Simulation summary

Formula & System & Method & Remark & ΔE$_{vac}$ relative to the adsorbate-free surface [eV] \\
\hline
(101) face of alpha-cristobalite SiO$_2$ carrying 4.9 hydroxyls per square nanometre as single silanols & adsorbed product of the step O-Mg(C5H5)* + H2O → O-Mg(OH)* + CpH (earlier: MgCp2 binds at O-H and loses Cp as CpH), adsorbed at a surface density of 0.61 × 10¹⁴ per cm² & r²SCAN on r²SCAN+rVV10 geometries & the product may have lower forms & -0.11 \\